{"compound": "monoclinic hafnium oxide", "space_group": "P2_1/c", "system": "N-C pair (N(O)–C(O)), lowest-energy configuration for each charge state", "method": "HSE06", "remark": "not checked against measurements", "formation energy change ΔE_form at the VBM for defect charge +1 and a -1.5% hydrostatic change in cell volume [meV]": 18, "formation energy change ΔE_form at the VBM for defect charge +1 and a +1.5% hydrostatic change in cell volume [meV]": -31, "strain-induced shift in formation energy under -2% in-plane biaxial strain on (001), q = +1, EF = E_VBM [meV]": -141, "strain-induced shift in formation energy under +2% in-plane biaxial strain on (001), q = +1, EF = E_VBM [meV]": 67, "formation energy relative to the unstrained crystal at -1% strain under [100] uniaxial stress, charge +1, Fermi energy at the valence band edge [meV]": 7, "formation energy relative to the unstrained crystal at +1% strain under [100] uniaxial stress, charge +1, Fermi energy at the valence band edge [meV]": -11}
{"compound": "clean Ru(0001)", "system": "tetrakis(dimethylamido)hafnium adsorbed on a full inhibitor layer of 3-hexyne (bound by hexyne → C6H9* + ½ H2; 3.2 per nm²), less one molecule per cell,, 1.57 nm² supercell, gas pressure 10 Pa", "method": "transition-state theory on r2SCAN+rVV10", "remark": "not checked against measurements; a better pose may have been missed; with estimated vibrations", "log10 of the fractional coverage of physisorbed or chemisorbed intact molecules in equilibrium with the gas at 250 °C, not counting reactions": -9.4}
{"compound": "the reaction CH3CH2CH2CH3* → CH3CH2CH2CH2* + H* on Al-terminated γ-TiAl(110)", "method": "rev-vdW-DF2", "remark": "this method missed its lab check", "forward activation barrier from the adsorbed reactant [eV]": 1.53, "Ea,app (from the gas-phase reactant) [eV]": 1.18}
{"compound": "wurtzite AlN doped with 4.17% Nd on the cation sites", "system": "relaxed lattice parameters and positions (zero stress), one Al46Nd2N48 SQS, no configurational averaging", "method": "r2SCAN+rVV10", "density [g cm⁻³]": 3.561, "effective polar phonon frequency perpendicular to the c axis [1/cm]": 646, "effective polar phonon frequency (∥ c) [1/cm]": 588}
{"compound": "fluorine substituting for oxygen in amorphous indium gallium oxide with In:Ga = 1:5", "system": "EF = CBM, chemical-potential references ½F2, ½O2", "method": "HSE06", "remark": "a learned potential made the glass; not checked against measurements", "root-mean-square deviation of the formation energy from its site average, charge +1 [eV]": 0.46}
{"compound": "OH/Ni(111)", "method": "r2SCAN+rVV10//rev-vdW-DF2", "remark": "the same calculation in rev-vdW-DF2 missed its lab check", "formation energy ΔEf with respect to gaseous H2O and H2 [eV]": -0.72}
{"compound": "zinc-blende SiGe", "space_group": "F-43m", "system": "substitutional Pt on the Si site (Pt(Si)), ordered-alloy cell, N↑ − N↓ equivalent to 2 μB with defect charge 0 and 1 μB with defect charge -1", "method": "HISS", "remark": "the same atoms are lower as another defect; the spin is unsure; a lower electronic state was found; from an extrapolated curve; such barriers missed their lab check, and real ones can be far lower", "classical barrier for hole capture at charge state -1 (configuration-coordinate diagram) [eV]": 0.65}
{"compound": "a 6-atom Ni cluster on Al(111)", "system": "lowest flat-lying form", "method": "r2SCAN+rVV10", "closest Ni···Ni contact within the cluster [Å]": 2.32, "shortest interatomic distance to Al in the surface [Å]": 2.22, "μ_spin(cluster), Hirshfeld [μ_B]": 0.0, "E_adh (vs. isolated cluster at its as-adsorbed geometry, positive if bound) [eV]": 14.45}
{"compound": "Cl on O's site in amorphous In-Ga oxide (In:Ga = 3:1)", "system": "charge -1, as a chloride ion, with two electrons trapped near it, with Cl bonded to Ga at 2.26 Å, In at 2.73 Å", "method": "r2SCAN", "remark": "a learned potential made the glass; in a larger cell the conduction band may take its electrons; the ion has left its site, so it's more like an interstitial near a neutral vacancy", "highest harmonic vibrational frequency of the defect atoms (host fixed) [1/cm]": 267, "Bader charge of that Cl [e]": -0.66}
{"compound": "initially clean Ge(100)-p(2×2) with buckled dimers after adsorption of 1.6 N atoms per nm²", "system": "reaction N(g) → N(surface), 1.28 nm² slab cell", "method": "r2SCAN+rVV10", "remark": "this method missed its lab check on metals; a rebuilt layer, which a real surface needn't reach", "mean ΔE_rxn from zero up to this coverage [eV]": -4.60}
{"compound": "He + Rh system (two neutral atoms in free space)", "system": "lowest state identified, spin-unrestricted SCF", "method": "scalar-relativistic r2SCAN", "difference between the numbers of majority- and minority-spin electrons at 0.7 Å": 1, "difference between the numbers of majority- and minority-spin electrons at 0.8 Å": 1, "difference between the numbers of majority- and minority-spin electrons at 0.9 Å": 1, "difference between the numbers of majority- and minority-spin electrons at 1 Å": 1, "difference between the numbers of majority- and minority-spin electrons at 1.1 Å": 1, "difference between the numbers of majority- and minority-spin electrons at 1.2 Å": 1}
{"compound": "a shorted capacitor of polar (Pca21) Hf0.5Zr0.5O2 (001) between RuAl(110) electrodes", "system": "8 cation planes thick, ordered alloy, CsCl-type RuAl strained to fit the film, abrupt single-domain model, polarization counted from cubic fluorite, polarized from bottom to top, with one O moved from the film's outermost layer into the electrode at the top interface, one per 79 Å², neutral cell, planes counted from the interface that the polarization points away from", "method": "r2SCAN+rVV10", "remark": "not checked against measurements", "mean net Bader charge on the cations of cation layer 1 [e]": 2.49, "mean net Bader charge on the cations of cation layer 2 [e]": 2.67, "mean net Bader charge on the cations of cation layer 3 [e]": 2.67, "mean net Bader charge on the cations of cation layer 4 [e]": 2.67, "mean net Bader charge on the cations of cation layer 5 [e]": 2.67, "mean net Bader charge on the cations of cation layer 6 [e]": 2.67}